First-principles data

| Crystal | Space group | System | Method | Result |
|---|---|---|---|---|
| anatase (titanium dioxide) | - | F_O center | the study of a defect (r²SCAN, against HSE06's band edges) | formation energy of the defect with the Fermi level at mid-gap, under growth conditions that favour it -1.65 eV |
| CdZnSi2P4 | I-4 | interstitial Li | the study of a defect (r²SCAN, against HSE06's band edges) | formation energy of the defect with the Fermi level at mid-gap, under growth conditions that favour it 0.67 eV; ΔEf of the interstitial (EF at mid-gap, μ of the pure element) -0.39 eV |
| Bi4As2S3 | P-3m1 | interstitial As | the study of a defect (r²SCAN+rVV10, against HSE06's band edges) | formation energy of the defect with the Fermi level at mid-gap, under growth conditions that favour it 0.03 eV; ΔEf of the interstitial (EF at mid-gap, μ of the pure element) 0.03 eV |
| cubic ordered GaSb0.75As0.25 | P-43m, #215 | Ca_i center | the study of a defect (r²SCAN+rVV10, against HSE06's band edges) | formation energy of the defect with the Fermi level at mid-gap, under growth conditions that favour it 1.62 eV; ΔEf of the interstitial (EF at mid-gap, μ of the pure element) -0.49 eV |
| rhombohedral InZnAsSe | R3m, #160 | Ni_i center | the study of a defect (r²SCAN+rVV10, against HSE06's band edges) | formation energy of the defect with the Fermi level at mid-gap, under growth conditions that favour it 1.68 eV; ΔEf of the interstitial (EF at mid-gap, μ of the pure element) 1.47 eV |
| orthorhombic Cu2GeTeS2 | Imm2, #44 | Ta_Cu center | the study of a defect (r²SCAN, against HSE06's band edges) | formation energy of the defect with the Fermi level at mid-gap, under growth conditions that favour it 3.30 eV |
| monoclinic yttrium scandium oxide YSc3O6 | P2_1/m, #11 | N_O center | the study of a defect (r²SCAN, against HSE06's band edges) | formation energy of the defect with the Fermi level at mid-gap, under growth conditions that favour it 1.80 eV |
| tetragonal ZnBeSi2As4 | I-4, #82 | Ge_As center | the study of a defect (r²SCAN, against HSE06's band edges) | formation energy of the defect with the Fermi level at mid-gap, under growth conditions that favour it 0.63 eV |
| cubic titanium orthosilicate (TiSiO4) | F-43m, #216 | N_O center | the study of a defect (r²SCAN, against HSE06's band edges) | formation energy of the defect with the Fermi level at mid-gap, under growth conditions that favour it 2.69 eV |
| monoclinic lead titanium oxide Pb3TiO5 | P2_1, #4 | Si_i center | the study of a defect (r²SCAN, against HSE06's band edges) | formation energy of the defect with the Fermi level at mid-gap, under growth conditions that favour it 2.54 eV; ΔEf of the interstitial (EF at mid-gap, μ of the pure element) -1.85 eV |
| anti-K2NiF4-type Bi2Ca4O | - | Be_i center | the study of a defect (r²SCAN+rVV10, against HSE06's band edges) | formation energy of the defect with the Fermi level at mid-gap, under growth conditions that favour it 2.20 eV; ΔEf of the interstitial (EF at mid-gap, μ of the pure element) 2.16 eV |
| tetragonal Ag3SbSe4 | I-42m, #121 | Cu_i center | the study of a defect (r²SCAN, against HSE06's band edges) | formation energy of the defect with the Fermi level at mid-gap, under growth conditions that favour it 0.56 eV; ΔEf of the interstitial (EF at mid-gap, μ of the pure element) 0.20 eV |